Computed values

Ru(C6H6)(chd) adsorbed on Ru(0001) precovered with 2.5 CN per nm², 1.59 nm² cell, chd: 1,3-cyclohexadiene
functional: rev-vdW-DF2
total net Bader charge summed over the adsorbate atoms: 0.10 e
ΔΦ (after minus before adsorption): -1.30 eV
maximum harmonic vibrational wavenumber of the adsorbate: 3104 cm-1

CHNH2 adsorbed on Al-terminated γ-TiAl(110)
functional: rev-vdW-DF2
total net Bader charge summed over the adsorbate atoms: -1.57 e
adsorption-induced work function shift Δφ for a surface area of 1.37 nm² per adsorbate: -0.47 eV
maximum harmonic vibrational wavenumber of the adsorbate: 3383 cm-1

Si(CH3)2(N(CH3)2) adsorbed on Mo(110)
functional: rev-vdW-DF2
total net Bader charge summed over the adsorbate atoms: -0.33 e
adsorption-induced work function shift Δφ for a surface area of 1.12 nm² per adsorbate: -0.95 eV
maximum harmonic vibrational wavenumber of the adsorbate: 3035 cm-1

InMe2Cl adsorbed on α-cristobalite SiO2(101) with 4.9 single silanols per nm², 0.61 intact molecules per nm²
functional: r2SCAN+rVV10
q_ads (Bader, net): 0.03 e
vacuum level shift upon adsorption: -0.03 eV

acetone adsorbed on bare Ge(100), with buckled dimers (p(2×2)), coverage 0.78 per nm², intact
functional: r2SCAN+rVV10
q_ads (Bader, net): -0.78 e
vacuum level shift upon adsorption: -0.12 eV

N(CH3)3(ads) on AlCl-precovered Rh(111) with an AlCl areal density of 9.9 × 10^14 cm⁻², 1.01 nm² surface supercell
functional: rev-vdW-DF2
total net Bader charge summed over the adsorbate atoms: 0.02 e
ΔΦ (after minus before adsorption): -0.24 eV
maximum harmonic vibrational wavenumber of the adsorbate: 3012 cm-1

GeH4 adsorbed on bare α-Al2O3(0001), coverage 0.73 per nm², intact
functional: r2SCAN+rVV10
q_ads (Bader, net): 0.01 e
vacuum level shift upon adsorption: -0.33 eV

Ir(CH3C(O)CHC(CH2)O) adsorbed on Si-terminated IrSi(011) (axes b < a < c)
functional: rev-vdW-DF2
total net Bader charge summed over the adsorbate atoms: -1.46 e
adsorption-induced work function shift Δφ for a surface area of 1.57 nm² per adsorbate: -0.64 eV
maximum harmonic vibrational wavenumber of the adsorbate: 3062 cm-1